Computed values

r²SCAN+rVV10 with HSE06 band edges predicts that an iron interstitial defect in wurtzite cadmium selenide [P6$_{3}$mc, #186] (best-case growth conditions for incorporation, μ_Fe = 0 eV with the elemental standard state as zero) (remark: a lower state may be missing; not checked against measurements) has a formation energy with Fermi level at valence band top (charge +2) of -0.21 eV, a formation energy with Fermi level at valence band top (charge +1) of 0.81 eV and a formation energy with Fermi level in mid gap of 1.37 eV.
r²SCAN+rVV10 gives the removal of one surface atom as RhI4(g) on I-adsorbed Rh(100) (θ = 13.9 I/nm², initially adsorbate-free surface) (1.15 nm² surface cell) (remark: not checked against measurements; a rebuilt layer, which a real surface needn't reach; an upper bound; r2SCAN+rVV10's magnetism here may be an artefact) a removal energy (at the easiest site found, with any ligands taken from the surface) of 2.03 eV.
DFT (r2SCAN) gives the Σ5 (210)[001] symmetric tilt GB in CsCl-type NiAl with Co on Al sites (1.36 at/nm² of solute) (remark: not checked against measurements) a segregation energy from the same sort of site in bulk NiAl (negative if bound) (most stable site) of -0.30 eV.
hybrid DFT (HSE06) predicts that zinc replacing gallium paired with a gallium antisite on the arsenic site in ZB gallium arsenide (minimum-energy configuration at every charge state) has a change in formation energy at a hydrostatic volume change of -1.5% (charge 0) of 56 meV, a change in formation energy at a hydrostatic volume change of +1.5% (charge 0) of -60 meV, a change in formation energy at -2% biaxial strain in the (001) plane in the most favourable orientation (charge 0) of -19 meV, a change in formation energy at +2% biaxial strain in the (001) plane in the most favourable orientation (charge 0) of -155 meV, a change in formation energy at -1% strain under uniaxial stress along [110] in the most favourable orientation (charge 0) of -18 meV and a change in formation energy at +1% strain under uniaxial stress along [110] in the most favourable orientation (charge 0) of -73 meV.
DFT (r2SCAN) predicts that a Zn atom (bonded to 5 O; 2.80 Å from the defect) at interstitial H (charge -1; as H on metal; nearest metals Ga at 1.6 Å, Ga at 1.8 Å, Zn at 2.8 Å, Ga at 3.1 Å and In at 3.2 Å) in amorphous In-Ga-Zn oxide (In:Ga:Zn = 1:4:1) (remark: not checked against measurements; a learned potential made the glass; usually not the lowest form at this charge; without the cell's charged background, about 0.2 eV higher per unit of positive charge; with the core hole its sign may differ) has an initial-state Zn 1s binding-energy shift (relative to its element's mean in the defect-free film) of -0.50 eV and an initial-state Zn 1s binding-energy shift (relative to the same atom without the defect) of -0.29 eV.
ωB97M-V/SMD//B3LYP-D4 gives Si–Ge bond oxidation in SiH(GeH$_{3}$)(OH)-GeH$_{3}$ (SiGe cluster model) by aqueous H$_{2}$SO$_{5}$ (+3 explicit H2O, [preassociated etchant] = 1 M, stepwise oxidation) (remark: this method missed its lab check; probably too high, as this functional overestimates saddles with a long O-O bond; ωB97M-V's barriers for Ge and SiGe are far above those from measured etch rates) a Gibbs energy barrier at 25 °C (largest rise from the reactants or any minimum reached first) of 93.2 kJ/mol and a log10 of the Eyring rate per bond in s⁻¹ (25 °C, 1 mol/L of preassociated etchant) of -3.5.
DFT (r2SCAN) gives a chlorine interstitial defect in N3 Nb4 [I4/mmm, #139] (in equilibrium with Cl$_{2}$ at 1 bar, compound phases excluded) (remark: not checked against measurements) a log10 of the solubility in Cl atoms per host atom (100 °C) of -39.8, a log10 of the solubility in Cl atoms per host atom (400 °C) of -24.5 and a log10 of the solubility in Cl atoms per host atom (800 °C) of -17.4.
transition-state theory with Eckart tunneling on PBE0-D3(BJ)//ωB97X-D3(BJ) predicts that the homogeneous gas reaction in which Ti(CH$_{3}$)Br$_{3}$ and Al(CH$_{3}$)$_{3}$ swap ligands to yield Ti(CH$_{3}$)$_{2}$Br$_{2}$ and Al(CH$_{3}$)$_{2}$Br (remark: not checked against measurements; a lower saddle may exist; overstated, as the saddle lies below the reactants) has a log10 of the rate constant in cm³ molecule⁻¹ s⁻¹ (100 °C, high-pressure limit) of -15.3, a log10 of the rate constant in cm³ molecule⁻¹ s⁻¹ (200 °C, high-pressure limit) of -15.3, a log10 of the rate constant in cm³ molecule⁻¹ s⁻¹ (300 °C, high-pressure limit) of -15.3 and a log10 of the rate constant in cm³ molecule⁻¹ s⁻¹ (400 °C, high-pressure limit) of -15.2.
ωB97M-V/C-PCM//B3LYP-D4 gives solution-phase (water) cleavage of Ge-H in cluster Ge(GeH$_{3}$)$_{3}$-H representing Ge, by H2O aided by NH$_{3}$ (microsolvated by 3 additional H2O, c(etchant) = 1 mol/L, direct path without an adduct) (remark: this method missed its lab check) a Gibbs energy of the reactant complex relative to the separated reactants (25 °C) of 46.1 kJ/mol, a Gibbs energy of the transition state relative to the separated reactants (Ge-O forms, Ge-H breaks and H transfer, 25 °C) of 159.2 kJ/mol and a Gibbs energy of the product complex relative to the separated reactants (25 °C) of 41.0 kJ/mol.
DFT (PBEsol) predicts that Ge diffusion along the coincidence interface of Rh(111) with Al-terminated α-Al2O3(0001) (matched at 3:1 surface cells, rotated by 30°, Al2O3 strained by -2.2% and -2.2%) (remark: the same calculation in r2SCAN missed its lab check; an idealized interface; the cell's two interfaces act on each other across the thin layer) has an activation energy including any defect formation (along [-101]) of 2.18 eV, an activation energy including any defect formation (along [1-21]) of 2.18 eV, an activation energy in the easiest direction minus the bulk's of -1.27 eV and an activation energy in the easiest direction minus the bulk's, plus the segregation energy of -1.58 eV.
DFT (PBEsol) predicts that random substitution of aluminum by ruthenium in Al3 Ru2 [I4/mmm, #139] (starting from ferromagnetic order, with defects on 10% of aluminum positions, or 6.0 out of 100 sites in the crystal) has a density of states at the Fermi level of 0.46 states/(eV atom).
transition-state theory on HSE06-D3(BJ)//r²SCAN+rVV10 with a ωB97M-V cluster correction gives the reaction O-AlMe2* + H2O2 → O-AlMe(OOH)* + CH4 (co-reactant's ligand exchange; following O-H* + AlMe3 → O-AlMe2* + CH4; the grafted Al is bonded to one O and one OH of the surface) on α-cristobalite SiO2(101) with 4.9 single silanols per nm² (1.63 nm² cell) (remark: r2SCAN+rVV10 missed its lab check on barriers) a log10 of the rate constant of crossing the barrier in s⁻¹ (from the adsorbed state, 300 °C) of 4.8 and a log10 of the rate constant of crossing the barrier in s⁻¹ (from the adsorbed state, 400 °C) of 5.9.
HISS predicts that the silicon dangling-bond defect with one germanium, one oxygen and one silicon neighbor close to the interface of SiO$_{2}$ on Si$_{0.5}$Ge$_{0.5}$(001) strained to the silicon lattice constant (0.7 Å into the Si0.5Ge0.5 from interface 2, total charge 0, reaction: Si• + HF → Si-F + H) (remark: one path at one site in one model; the released atom ends up bonded, not free; an end point may not be fully relaxed; the climb out of an intermediate well exceeds this barrier; more than one step, with one saddle converged; the path dips below its start; not checked against measurements) has a forward barrier of 0.33 eV.
rev-vdW-DF2 predicts that an ordered monolayer of the carboxylic acid C19H38O2 (R-COOH → RCOO* + H*, R = octadecyl, H* on a surface anion) on unfunctionalized GaN(10$\bar{1}$0) (molecules packed at 4.06 per nm², 2 to a cell) (remark: this kind of calculation missed its lab check; such tilts were far too large) has a mean tilt of the tails from the surface normal of 44 degrees.
LAK on r²SCAN geometries predicts that an O atom (bonded to 2 In and 2 Zn at 1.95 to 2.21 Å) in In-Zn-O in the amorphous phase (In:Zn at. ratio 1:3) (quenched sample no. 5, free of defects) (remark: such values missed their lab check; a learned potential made the glass) has a quadrupole coupling C_Q of ¹⁷O of 2.17 MHz.
RPBE + harmonic transition-state theory on rescaled r²SCAN geometries and vibrations predicts that migration of the oxygen interstitial in tungsten carbide [P$\bar{6}$m2, #187] (along the axis of minimum mobility, little anisotropy) (remark: not checked against measurements; a lower path may have been missed; most of the impurity would be trapped at vacancies, so a measured diffusivity would be lower) has a log10 of the diffusivity in m²/s (100 °C) of -42.6, a log10 of the diffusivity in m²/s (400 °C) of -26.1, a log10 of the diffusivity in m²/s (800 °C) of -18.4, an activation energy of diffusion (Arrhenius slope at 400 °C) of 2.75 eV and a log10 of the diffusion prefactor D0 in m²/s (400 °C) of -5.5.
RPBE-D3(0) on r²SCAN+rVV10 geometries predicts that one F atom on free-standing graphene with a six-atom hole (one ring) whose 6 rim atoms each carry one F (remark: r2SCAN+rVV10 missed the one such barrier measured; changing places with one of the sheet's atoms may be far easier; changing places with one of the sheet's atoms is probably far easier; partly strain, at r2SCAN+rVV10's lattice constant) has an energy relative to the free atom (at the transition state for passing through) of 0.15 eV, an energy relative to ½ F2 (at the transition state for passing through) of 1.12 eV and an energy relative to an adatom on the pristine sheet (at the transition state for passing through) of 1.68 eV.
DFT (PBEsol) gives isolated Ir(ads) at step B (triangular microfacet) of Al(111) (remark: the same calculation in r2SCAN+rVV10 missed its lab check on metal adatoms; the adatom is metastable, as it's lower once it enters or rearranges the surface) an adsorption energy at the step's foot, from the free atom (negative if bound) of -9.145 eV.
hybrid DFT (HSE06) predicts that a cobalt interstitial defect in zinc-blende SiGe (an ordered alloy, charge 0, spin 3/2, about Td symmetry, nucleus: Co with 4 Si at 2.44 to 2.45 Å and 6 Ge at 2.80 to 2.81 Å, part of the defect and with the most spin) (remark: transition-metal guests' couplings missed their lab check; the orbital term is left out, and may be large) has an isotropic ⁵⁹Co hyperfine coupling a of 281 MHz and an axial ⁵⁹Co hyperfine coupling b (A∥ = a + 2b) of 0.00 MHz.
rev-vdW-DF2//r²SCAN+rVV10 gives the reaction Ba(CH3)* + F* + Al(CH3)3(g) → Ba(CH3)2* + AlF(CH3)2(g) at a top Ba atom (originally bonded to 7 F) on BaF$_{2}$ (111) (1.48 nm² surface cell) (remark: not checked against measurements) a reaction energy of the ligand's uptake of 1.03 eV.
r²SCAN on HSE06 geometries predicts that gallium replacing silicon paired with chlorine replacing carbon in 4H-silicon carbide [P6$_{3}$mc, #186] (4H polytype, charge -1, spin 1/2, on the hexagonal site of C and the hexagonal site of Si, about C1 symmetry, nucleus: Ga with 3 C at 1.93 to 1.94 Å and 1 Cl at 2.32 Å, part of the defect, 3.83 Å from the atom with the most spin) (remark: the isotropic part lacks core polarization; in a test radical the isotropic part was over 25% off the all-electron value) has an isotropic ⁶⁹Ga hyperfine coupling a of -0.35 MHz and an axial ⁶⁹Ga hyperfine coupling b (A∥ = a + 2b) of 0.07 MHz.
DFT (r2SCAN) gives Rh impurity in ditungsten carbide [P$\bar{3}$1m, #162] (element-rich limits at μ$_{i}$ = μ$_{i}$(pure element) or where a vacancy formation energy reaches zero, other compounds neglected) (remark: this method missed its lab check) an equilibrium activation energy of diffusion by W vacancies, from its most stable site (W-rich) of 4.08 eV and an equilibrium activation energy of diffusion by W vacancies, from its most stable site (C-rich) of 4.04 eV.
r²SCAN+rVV10 gives one H2 molecule in CaMgSi$_{2}$O$_{6}$ glass (remark: not checked against measurements; a learned potential made the glass) a solution energy at the lowest site (from the free gas, negative if bound, median over 5 cells) of -0.05 eV and a solution energy at the lowest site with zero-point energy (from the free gas, negative if bound, median over 5 cells) of 0.08 eV.
LDA on PBEsol geometries predicts that random substitution of silicon by aluminum in nickel disilicide [Fm$\bar{3}$m, #225] (2.9 defects per 100 lattice sites, i.e. 4% of the Si sublattice) has a density of states at the Fermi level of 0.25 states/(eV atom).